{"formula": "hafnium tungsten titanium oxide HfWTi2O8", "sg": "Pm, No. 6", "case": "under biaxial strain of +1% in the (001) plane, other dimensions fixed", "xc": "vdW-DF-C09", "calculated band gap [eV]": 0.0}
{"formula": "CuPt-ordered In0.5Ga0.5P", "sg": "R3m, No. 160", "case": "(0001) in-plane biaxial strain of +1.5%", "xc": "DFT (PBE)", "electron effective mass [electron masses]": 0.06, "experiment": "In0.5Ga0.5P (partially ordered, R3m): electron mass = 0.08 m_e (film, from linear shift of interface free-electron to acceptor line in GaAs/In0.5Ga0.5P heterostructure, magneto-photoluminescence)"}
{"formula": "Ga5AlP3As3", "sg": "Pmm2, No. 25", "case": "uniaxial [001] strain of +1%", "xc": "GFN1-xTB (tight binding)", "energy relative to the unstrained cell [meV/atom]": 0.446, "uniaxial stress, positive in tension [GPa]": 0.635}
{"formula": "ordered Sc0.5Ga0.5YN2", "sg": "P-42m, No. 111", "xc": "PET-OMat-S (machine-learned potential)", "volume [Å³ per atom]": 16}
{"formula": "ordered NiGe0.5Si0.5", "sg": "Pmc21, No. 26", "case": "(001) in-plane biaxial strain of +2.4%", "xc": "MACE-MPA-0 (machine-learned potential)", "volume [Å³ per atom]": 13}
{"formula": "PtNiSi2", "sg": "Pmn21", "case": "-3% uniaxial strain along [010]", "xc": "DFT (PBE)", "density of states within about 0.2 eV of the Fermi level [states/eV per atom]": 0.296, "energy relative to the unstrained cell [meV/atom]": 7.578, "uniaxial stress, positive in tension [GPa]": -5.721}
{"formula": "ordered AlP0.5Sb0.5", "sg": "P4/mmm, No. 123", "xc": "DFT (PBEsol)", "bulk modulus [GPa]": 82}
{"formula": "hafnium nickel antimonide HfNi2Sb", "sg": "P63/mmc, No. 194", "xc": "SevenNet-0 (machine-learned potential)", "volume [Å³ per atom]": 16}
{"formula": "Y2Al3BN6", "sg": "Cm, No. 8", "case": "at 4.5 gigapascals", "xc": "DFT (PBE)", "calculated smallest direct gap [eV]": 2.279}
{"formula": "AlB2-type TaB2", "sg": "P6/mmm", "xc": "DFT-LDA", "density of states within about 0.2 eV of the Fermi level [states/eV per atom]": 0.307, "mean Fermi velocity [10⁵ m/s]": 9.223}
{"formula": "Mo-Ru compound MoRu3", "sg": "P63/mmc, No. 194", "case": "(0001) in-plane biaxial strain of -1.5%", "xc": "r2SCAN meta-GGA", "strain normal to the (0001) plane [%]": 0.878}
{"formula": "Cu2WS4 (copper tungsten sulfide)", "case": "nanosheet", "xc": "r2SCAN meta-GGA", "remark": "without LO-TO splitting", "highest zone-center phonon [cm⁻¹]": 459}
{"formula": "CdZnPF", "sg": "P-6m2, No. 187", "xc": "PET-MAD-S 1.6 (machine-learned potential)", "volume [Å³ per atom]": 18}
{"formula": "ordered Sn0.2Ge0.8Te", "sg": "I4/mmm, No. 139", "xc": "DFT (PBE)", "formation energy [eV per atom]": -0.1}
{"formula": "ordered Sn0.125Si0.375Ge0.5", "sg": "Cm, No. 8", "xc": "DFT (PBE)", "lattice constant a [Å]": 26.77, "lattice constant b [Å]": 4.071, "lattice constant c [Å]": 7.047, "density [g/cm³]": 4.285, "mean distance to the nearest neighbour [Å]": 2.453}
{"formula": "NaAlI4 (sodium tetraiodoaluminate)", "case": "nanosheet", "xc": "DFT (PBE)", "electron affinity [eV]": 4.2}